Within r2SCAN+rVV10, a free-standing fluorite (Fm-3m) CeO2(100) slab with 6 cation layers (replacement of 3 O by 2 N at an areal density of 1 per 29 Å² on each face) (remark: not checked against measurements) is found to have a spacing between cation layers 1 and 2 (counted from the surface, mean of both faces) of 2.556 Å, a spacing between cation layers 2 and 3 (counted from the surface, mean of both faces) of 2.705 Å and a spacing between cation layers 3 and 4 (counted from the surface, mean of both faces) of 2.712 Å. Within r2SCAN+rVV10, a free-standing (001) film of 3 cation layers cut from α-PbO2-type (Pbcn) SnO2 (indexed on a 4.7 × 5.7 × 5.2 Å cell, bare) (remark: not checked against measurements) is found to have a spacing between cation layers 1 and 2 (counted from the surface, mean of both faces) of 2.614 Å. a slab model of the tetragonal Hf0.5Zr0.5O2 (112) surface (P42/nmc, free-standing, 8 cation layers) (indexed using lattice parameters 3.6, 3.6 and 5.2 Å, alternating planes of hafnium and zirconium, uptake of 5 H2O per 37 Å² cell on each face) was studied in r2SCAN+rVV10 (remark: not checked against measurements; it may have no barrier to the lower form; some molecules are loosely bound and turn easily; sensitive to the arrangement of H; only metastable), where its spacing between cation layers 1 and 2 (counted from the face with the higher vacuum level) equals 1.748 Å, its spacing between cation layers 2 and 3 (counted from the face with the higher vacuum level) equals 1.925 Å, its spacing between cation layers 3 and 4 (counted from the face with the higher vacuum level) equals 1.772 Å, its spacing between cation layers 4 and 5 (counted from the face with the higher vacuum level) equals 1.885 Å, its spacing between cation layers 5 and 6 (counted from the face with the higher vacuum level) equals 1.761 Å and its spacing between cation layers 6 and 7 (counted from the face with the higher vacuum level) equals 1.905 Å.